When lanthanum gallium antimonide (La3GaSb) (P2_1/m) is calculated with r2SCAN+rVV10, the ⟨q_Bader⟩(La) is 1.04 e, the ⟨q_Bader⟩(Ga) is -1.31 e and the ⟨q_Bader⟩(Sb) is -1.80 e.
We ran DFT (r2SCAN) on intermetallic Sr2Pt2Zn (Immm) and found that its ⟨q_Bader⟩(Sr) is 1.33 e, its ⟨q_Bader⟩(Pt) is -1.35 e and its ⟨q_Bader⟩(Zn) is 0.05 e.
When sodium beryllium indium fluoride (NaBeInF4) (P2_1/m) is calculated with r2SCAN+rVV10, the ⟨q_Bader⟩(Na) is 0.90 e, the ⟨q_Bader⟩(Be) is 1.78 e, the ⟨q_Bader⟩(In) is 0.91 e and the ⟨q_Bader⟩(F) is -0.90 e.
When KNaCaMg5Si8O22F2 (C2) is calculated with DFT (r2SCAN), the ⟨q_Bader⟩(K) is 0.89 e, the ⟨q_Bader⟩(Na) is 0.90 e, the ⟨q_Bader⟩(Ca) is 1.64 e, the ⟨q_Bader⟩(Mg) is 1.77 e, the ⟨q_Bader⟩(Si) is 3.33 e and the ⟨q_Bader⟩(O) is -1.69 e.
We ran DFT (r2SCAN) on intermetallic Na3Ba7Pd2 (Cmmm) and found that its ⟨q_Bader⟩(Na) is -0.39 e, its ⟨q_Bader⟩(Ba) is 0.71 e and its ⟨q_Bader⟩(Pd) is -1.90 e.
When Ag5SbSe5 (C2/m) is calculated with DFT (r2SCAN), the ⟨q_Bader⟩(Ag) is 0.37 e, the ⟨q_Bader⟩(Sb) is 1.07 e and the ⟨q_Bader⟩(Se) is -0.58 e.
When intermetallic Y5AuSn3 (P6_3/mcm) is calculated with DFT (r2SCAN), the ⟨q_Bader⟩(Y) is 1.54 e, the ⟨q_Bader⟩(Au) is -1.39 e and the ⟨q_Bader⟩(Sn) is -2.11 e.
When La4Bi2SbN2 (C2/m) is calculated with r2SCAN+rVV10, the ⟨q_Bader⟩(La) is 1.66 e, the ⟨q_Bader⟩(Bi) is -1.15 e, the ⟨q_Bader⟩(Sb) is -0.98 e and the ⟨q_Bader⟩(N) is -1.68 e.
We ran r2SCAN+rVV10 on C20H12N6O2 (P21/c) and found that its ⟨q_Bader⟩(C) is 0.33 e, its ⟨q_Bader⟩(H) is 0.10 e, its ⟨q_Bader⟩(O) is -1.14 e and its ⟨q_Bader⟩(N) is -0.93 e.
When PbCuO2Cl (Cmcm) is calculated with r2SCAN+U, the ⟨q_Bader⟩(Pb) is 1.47 e, the ⟨q_Bader⟩(Cu) is 1.25 e, the ⟨q_Bader⟩(O) is -1.00 e and the ⟨q_Bader⟩(Cl) is -0.71 e.
When barium tantalum tungsten oxide (Ba2TaWO6) (Fm-3m) is calculated with r2SCAN+U, the ⟨q_Bader⟩(Ba) is 1.58 e, the ⟨q_Bader⟩(Ta) is 2.93 e, the ⟨q_Bader⟩(W) is 2.09 e and the ⟨q_Bader⟩(O) is -1.36 e.
We ran DFT (r2SCAN) on zirconium cobalt boride (Zr3Co5B2) (P4/mbm) and found that its ⟨q_Bader⟩(Zr) is 1.53 e, its ⟨q_Bader⟩(Co) is -0.66 e and its ⟨q_Bader⟩(B) is -0.65 e.